Calculated properties

compound & symmetry & theory & plasma frequency [eV] & rms Fermi velocity [×10⁵ m/s] & resistivity times mean free path [×10⁻¹⁶ Ω m²] & lowest plasma frequency [eV] & highest plasma frequency [eV] & resistivity times mean free path along best axis [×10⁻¹⁶ Ω m²] \\
\hline
tetragonal Y$_2$NiGa$_7$ & P4mm, tetragonal & r²SCAN & 3.33 & 5.76 & 29.8 & 2.22 & 3.76 & 25.3 \\